DFT results

crystal & symmetry & method & energy of mixing from HfSe and HfTe in the I41md structure [meV/atom] \\
\hline
Hf$_2$TeSe & Pc, monoclinic & mBEEF & 59.66 \\